Computed values

| Formula | Symmetry | Method | Remark | Result |
|---|---|---|---|---|
| triclinic KGdMo2O8 | P-1 | r2SCAN+U | without scattering by spins | r2SCAN+U phonon thermal conductivity in the a direction at 300 K from Boltzmann transport theory 1.66 W/(m·K); b-axis κ_L at 300 K from the phonon BTE with r2SCAN+U 1.68 W/(m·K); r²SCAN+U Boltzmann transport lattice thermal conductivity κ_lat along [001] at 300 K 1.07 W/(m·K); lattice thermal conductivity along the most conductive direction at 300 K (BTE, r2SCAN+U) 1.71 W/(m·K); κ_l,avg (300 K, isotopically pure, BTE, r²SCAN+U) 1.43 W/(m·K) |
| tetragonal CuAl3Sb2Se2 | P-4m2 | HSE06 with spin-orbit coupling where it matters, over all directions | - | electron band mass 0.18 m_e |